{"formula": "Ru(0001) with a quarter monolayer of atomic oxygen adsorbed at hcp hollows in a (2×2) arrangement", "case": "intact adsorbed HfI4, coverage 0.99 per nm²", "xc": "r²SCAN on r²SCAN+rVV10 geometries", "remark": "partly dissociated, with a bond stretched by over 18%; a bond of the surface opens", "work function Φ of the adsorbate/substrate system [eV]": 5.07}
{"formula": "an O vacancy with added N near the interface of amorphous Al2O3 on amorphous In3GaZn2O8", "case": "0.4 Å into the amorphous Al2O3 from interface 2", "xc": "HSE06", "remark": "one site in one model; this method missed its lab check", "isotropic part of the 14N hyperfine tensor at the atom with the largest spin, charge state +4 [MHz]": 43.0}
{"formula": "decomposition of surface-bound SiF2CH3 to surface-bound CH3 and SiF2 on silicon-terminated Mo3Si(110)", "xc": "harmonic transition-state theory on r²SCAN+rVV10//rev-vdW-DF2", "remark": "the same calculation in rev-vdW-DF2 missed its lab check on barriers", "log10 of the forward rate constant in s⁻¹ at 200 °C": 4.9, "log10 of the forward rate constant in s⁻¹ at 300 °C": 6.1, "log10 of the forward rate constant in s⁻¹ at 400 °C": 7.0, "log10 k_b (s⁻¹ per site, unit coverages) at 300 °C": 7.0}
{"formula": "4H-SiC", "sg": "P63mc", "case": "interstitial Ti", "xc": "HSE06", "remark": "a lower state may be missing; a charge may not be stable; this method missed its lab check", "maximum stable charge state, q_max [e]": 4}
{"formula": "loss of Cl⁻ from GeCl2(NH2)2 on gas-phase electron attachment to leave neutral GeCl(NH2)2", "xc": "B2GP-PLYP-D3(BJ)//ωB97X-D3(BJ)", "remark": "not checked against measurements", "thermochemical threshold E_th(0 K) [eV]": 0.58}
{"formula": "brookite TiO2 with 2 Ca for Ti and 2 O vacancies in 8 formula units", "case": "lowest arrangement found, stress-free, space group P21", "xc": "r²SCAN+rVV10", "remark": "not checked against measurements; the brookite cell is probably only metastable; the brookite cell is partly reconstructed; the brookite cell's phonons weren't tested", "average Ti bond length [Å]": 1.916, "effective coordination number (ECoN) of Ti": 5.1, "average Ca bond length [Å]": 2.284, "effective coordination number (ECoN) of Ca": 4.8}
{"formula": "CsCl-type LiPd", "sg": "Pm-3m", "case": "r2SCAN structure", "xc": "LAK + Boltzmann transport with a constant relaxation time", "remark": "the same calculation in r2SCAN missed its lab check on Hall coefficients for a constant mean free path", "ordinary low-field Hall coefficient R_H at 295 K (negative for electrons) [×10⁻¹⁰ m³/C]": -1.49}
{"formula": "an isolated pair of neutral Si and As atoms", "case": "lowest electronic state found, relative to the separate atoms", "xc": "scalar-relativistic r²SCAN", "remark": "not checked against measurements", "V(r = 0.2 Å) [eV]": 8778.0, "V(r = 0.25 Å) [eV]": 5489.6, "V(r = 0.3 Å) [eV]": 3571.3, "V(r = 0.35 Å) [eV]": 2411.8, "V(r = 0.4 Å) [eV]": 1695.9, "V(r = 0.45 Å) [eV]": 1236.9}